| compound | space group | system | experiment | theory | remark | result |
|---|---|---|---|---|---|---|
| C8F8 | I4_1/a, No. 88 | - | - | DFT-HSE06 | - | theoretical least direct gap 5.59 eV |
| η-Pd2Zr4O | - | - | - | DFT-PBEsol | - | formation energy -1.2 eV per atom |
| orthorhombic platinum monosilicide | Pnma, No. 62 | - | - | DFT-r2SCAN | - | mean surface energy of the equilibrium shape 1.34 J/m²; share of the equilibrium shape on its main form of face 25 %; flatness of the equilibrium shape 1.12; elongation of the equilibrium shape 1.07; sphericity of the equilibrium shape 0.95; formation energy of a 5 nm particle -0.530 eV per atom |
| Pd17Se15 | Pm-3m | (110) surface | - | DFT-r2SCAN | - | adsorption energy of O by r2SCAN 1.71 eV; adsorption energy of CO by r2SCAN -1.30 eV; adsorption energy of O less that of CO by r2SCAN 3.007 eV |
| lanthanum rhodium silicide (La16RhSi11) | P-4, No. 81 | (001) slab | - | DFT-r2SCAN | - | surface energy 1.0 J/m² |
| Sc2GeS | R-3m, No. 166 | - | - | r2SCAN+rVV10 | - | shear modulus 52 GPa; Young's modulus 130 GPa |
| Rb2LiGaF6 | R-3m | - | - | DFT-HSE06 | - | theoretical band gap 9.0 eV |
| strontium lanthanum niobium oxide (Sr3LaNb3O12) | R3, No. 146 | - | - | DFT-r2SCAN | - | net magnetic moment 0.0 μB per atom |
| samarium palladium antimonide (SmPdSb2) | P4/nmm, No. 129 | - | - | DFT-r2SCAN | - | shear modulus 32 GPa; Young's modulus 83 GPa |
| V8Y7SbO32 | I-4, No. 82 | (103) slab | - | DFT-r2SCAN | - | surface energy 1.0 J/m² |
| cesium nickel oxide (Cs2NiO2) | I4/mmm, No. 139 | (110) slab | - | DFT-r2SCAN | - | adsorption energy of whole CH4 in r2SCAN -0.11 eV |
| bismuth tin telluride (Bi2SnTe4) | R-3m, No. 166 | - | - | HSE06+D3 | - | theoretical band gap 0.6 eV |
| calcium manganese palladium phosphide (Ca2MnPd7P3) | I-4m2, No. 119 | - | - | DFT-r2SCAN | - | bulk modulus 128 GPa |
| Hg3Cd8WTe12 | P1 | (101) surface | - | r2SCAN+rVV10 | - | surface energy 0.3 J/m² |
| Pb2As2O5 | P2_1/c, No. 14 | - | - | DFT-r2SCAN | - | theoretical band gap 3.3 eV |
| Sr2PoO | P4/nmm | - | - | DD-r2SCANH with spin-orbit coupling | - | theoretical band gap 2.5 eV |
| magnesium nickel niobium oxide (Mg2NiNb2O8) | C2/c, No. 15 | - | - | DFT-r2SCAN | the magnetic order is undecided | largest atomic moment 1.65 μB; magnetisation 0.16 T; lead of parallel spins over the best other order 0.0 meV per magnetic atom |
| intermetallic Ta2MnFe3 | P6_3/mmc, No. 194 | - | - | DFT-r2SCAN | - | density 12.01 g/cm³; energy above competing phases 28 meV/atom; cohesive energy 5.58 eV/atom; states at Fermi level 0.77 per eV per atom |
| Bi2Si2O7 | C2/m, No. 12 | Zn in an interstitial position | - | r2SCAN, against HSE06's band edges | - | defect's donor level, below the conduction-band bottom 1.29 eV; defect's deepest level, from the nearer band edge 1.29 eV |
| K3SbS4 (potassium tetrathioantimonate) | Cmc2_1, No. 36 | - | - | r2SCAN+rVV10 | - | shear modulus 5 GPa; Young's modulus 15 GPa |
| CdSiSb2 | I-42d | - | - | DFT-HSE06 | - | theoretical least direct gap 0.94 eV |
| ScGe (scandium monogermanide) | Cmcm, No. 63 | (010) slab | - | DFT-r2SCAN | - | work function 2.8 eV |
| PtS (platinous sulfide) | P4_2/m, No. 84 | - | PtS (tetragonal, P42/mmc): formation enthalpy -82 kJ/mol | r2SCAN+rVV10 | - | formation energy -0.5 eV per atom |
| intermetallic Nb2AuAl3 | P6_3/mmc, No. 194 | - | - | DFT-r2SCAN | - | formation energy -0.5 eV per atom |